amorphous InGaZnO4 (cooled at 270 K/ps), O atom (neighbours Ga at 1.77 Å (which has 4 O), Ga at 1.86 Å (4 O), In at 2.10 Å (5 O); 3.3 Å from the defect) at an O vacancy (charge +2; the missing O was bonded to 1 In and 2 Ga; nearest metals Ga at 2.1 Å, In at 2.2 Å, Ga at 2.4 Å, Zn at 3.0 Å and Ga at 3.0 Å) | r2SCAN (remark: such values missed their lab check; a learned potential made the glass; includes a lasting rearrangement of the glass) | quadrupole coupling C_Q of ¹⁷O: 5.84 MHz | field-gradient asymmetry η: 0.70